Calculated properties

With r2SCAN, we obtain for antimony on the rhodium site in Ca$_{3}$CoRhO$_{6}$ (R-3c, #167) (sublattice concentration 1/4) a unit-cell edge length a of 9.167 angstrom, a unit cell dimension c of 10.86 angstrom, a mean distance between the dopant and its 6 nearest neighbours of 1.971 angstrom and a change in cell volume per atom of 2.041 %.
Calculations on chlorine on the oxygen site in CaCu$_{6}$O$_{8}$ (Fm-3m, #225) (sublattice concentration 1/32) with r2SCAN yield a unit-cell edge length a of 9.217 angstrom, a mean distance between the dopant and its 3 nearest neighbours of 2.179 angstrom and a change in cell volume per atom of 2.265 %.
With r2SCAN, we obtain for LaNiGa3 (I-4m2) a unit-cell edge length a of 4.227 angstrom, a unit cell dimension c of 10.41 angstrom, a density of 7.264 g/cm3, a mean distance to the closest neighbouring atom of 2.644 angstrom and a shortest interatomic contact of 2.492 angstrom.
Calculations on Y2H2ClI3 (P3m1) with r²SCAN+D3(BJ) yield a unit-cell edge length a of 3.929 angstrom and a unit cell dimension c of 14.86 angstrom.
Calculations on arsenic on the selenium site (next to 3 Zr) in ZrSn$_{3}$S$_{6}$Se$_{2}$ (P3m1, #156) (sublattice concentration 1/6) with r²SCAN+D3(BJ) yield a unit-cell edge length a of 3.698 angstrom, a unit cell dimension c of 23.84 angstrom, a mean distance between the dopant and its 3 nearest neighbours of 2.671 angstrom and a change in cell volume per atom of -1.095 %.
With r2SCAN, we obtain for tin on the germanium site in ZrPdGe (Pnma, #62) (sublattice concentration 1/8) a unit-cell edge length a of 6.752 angstrom, a cell parameter along the b axis of 3.994 angstrom, a unit cell dimension c of 7.773 angstrom, a mean distance between the dopant and its 9 nearest neighbours of 2.808 angstrom and a change in cell volume per atom of 1.965 %.
With HSE06, we obtain for CaZrV$_{2}$O$_{8}$ (I-4m2, #119) a unit-cell edge length a of 7.008 angstrom, a unit cell dimension c of 6.117 angstrom, a density of 3.993 g/cm3, a mean distance to the closest neighbouring atom of 1.787 angstrom and a shortest interatomic contact of 1.692 angstrom.
With r2SCAN, we obtain for gallium on the aluminum site (site 4 of 4) in WMoCuAl$_{9}$ (P312, #149) (sublattice concentration 1/27) a unit-cell edge length a of 4.864 angstrom, a unit cell dimension c of 8.706 angstrom, a mean distance between the dopant and its 12 nearest neighbours of 2.790 angstrom and a change in cell volume per atom of 0.031 %.
With HSE06, we obtain for potassium on the rubidium site in alpha-RbN$_{3}$ (sublattice concentration 1/8) a unit-cell edge length a of 6.349 angstrom, a unit cell dimension c of 7.558 angstrom, a mean distance between the dopant and its 8 nearest neighbours of 3.061 angstrom and a change in cell volume per atom of -1.486 %.
With r2SCAN, we obtain for Y3InN2 (P63/mmc) a unit-cell edge length a of 3.508 angstrom and a unit cell dimension c of 21.32 angstrom.
With r2SCAN, we obtain for silicon on the aluminum site in Ti$_{2}$Pd$_{9}$Al (P4/mmm, #123) (sublattice concentration 1/4) a unit-cell edge length a of 3.886 angstrom, a unit cell dimension c of 11.65 angstrom, a mean distance between the dopant and its 12 nearest neighbours of 2.722 angstrom and a change in cell volume per atom of -0.059 %.
Calculations on AuIn$_{4}$Sb (R-3m, #166) with r2SCAN yield a unit-cell edge length a of 4.652 angstrom, a unit cell dimension c of 26.29 angstrom, a density of 7.867 g/cm3, a mean distance to the closest neighbouring atom of 2.888 angstrom and a shortest interatomic contact of 2.847 angstrom.
With r2SCAN, we obtain for ZnIn$_{6}$SiN$_{8}$ (P-42m, #111) a unit-cell edge length a of 4.836 angstrom and a unit cell dimension c of 9.683 angstrom.
Calculations on C substituting for N (site 2 of 4) in In2GaAl3N6 (R3) (1 in 24) with r2SCAN yield a unit-cell edge length a of 5.646 angstrom, a unit cell dimension c of 16.02 angstrom, a mean distance between the dopant and its 4 nearest neighbours of 2.041 angstrom and a change in cell volume per atom of 0.500 %.
Calculations on Cl substituting for S (site 2 of 2) in Sc6Se2S3 (C2/m) (1 in 9) with r2SCAN yield a unit-cell edge length a of 6.410 angstrom, a cell parameter along the b axis of 11.14 angstrom, a unit cell dimension c of 6.485 angstrom, a mean distance between the dopant and its 6 nearest neighbours of 2.720 angstrom and a change in cell volume per atom of -0.060 %.
Calculations on Ca$_{4}$Pd$_{3}$Cu (Pmm2, #25) with r2SCAN yield a unit-cell edge length a of 3.991 angstrom, a cell parameter along the b axis of 4.340 angstrom, a unit cell dimension c of 10.84 angstrom, a density of 4.804 g/cm3, a mean distance to the closest neighbouring atom of 2.835 angstrom and a mean interatomic distance between copper and its 2 nearest neighbouring atoms of 2.566 angstrom.
Calculations on Si substituting for Sn in SnGeS2Se2 (P21/m) (1 in 4) with r²SCAN+rVV10 yield a unit-cell edge length a of 6.218 angstrom, a cell parameter along the b axis of 3.588 angstrom, a unit cell dimension c of 12.10 angstrom, a mean distance between the dopant and its 6 nearest neighbours of 2.436 angstrom and a change in cell volume per atom of -2.363 %.
With r2SCAN, we obtain for Sn$_{2}$Ge$_{3}$Si$_{7}$ (Cm, #8) a unit-cell edge length a of 13.33 angstrom, a cell parameter along the b axis of 4.018 angstrom and a unit cell dimension c of 11.39 angstrom.
Calculations on iron on the chromium site in CrPd$_{9}$Ag$_{2}$ (P4/mmm, #123) (sublattice concentration 1/4) with PBEsol (remark: not the ground state) yield a unit-cell edge length a of 3.895 angstrom, a unit cell dimension c of 11.63 angstrom, a mean distance between the dopant and its 12 nearest neighbours of 2.705 angstrom and a change in cell volume per atom of -0.035 %.
With r2SCAN, we obtain for Ba$_{3}$Zn$_{4}$Ge$_{2}$ (C2/m, #12) a unit-cell edge length a of 12.48 angstrom, a cell parameter along the b axis of 4.413 angstrom, a unit cell dimension c of 9.169 angstrom, a density of 5.423 g/cm3, a mean distance to the closest neighbouring atom of 2.860 angstrom and a conventional unit-cell parameter β of 96.83 °.
Calculations on Ta$_{2}$Mo (P-3m1, #164) with r2SCAN yield a unit-cell edge length a of 4.600 angstrom, a unit cell dimension c of 5.596 angstrom, a density of 14.83 g/cm3, a mean distance to the closest neighbouring atom of 2.788 angstrom and a shortest interatomic contact of 2.782 angstrom.
Calculations on Al$_{2}$BP$_{2}$As (P3m1, #156) with r2SCAN yield a unit-cell edge length a of 3.708 angstrom and a unit cell dimension c of 18.51 angstrom.
Calculations on Nb$_{4}$Co$_{3}$ (P6/mmm, #191) with r2SCAN yield a unit-cell edge length a of 4.890 angstrom, a unit cell dimension c of 4.871 angstrom, a density of 9.028 g/cm3, a mean distance to the closest neighbouring atom of 2.541 angstrom and a mean interatomic distance between cobalt and its 12 nearest neighbouring atoms of 2.662 angstrom.
With r2SCAN, we obtain for lithium on the palladium site (8-fold site) in Sr$_{2}$CaPd$_{3}$Sb$_{4}$ (C222, #21) (sublattice concentration 1/9) a unit-cell edge length a of 6.591 angstrom, a cell parameter along the b axis of 6.586 angstrom, a unit cell dimension c of 11.97 angstrom, a mean distance between the dopant and its 8 nearest neighbours of 3.196 angstrom and a change in cell volume per atom of 1.415 %.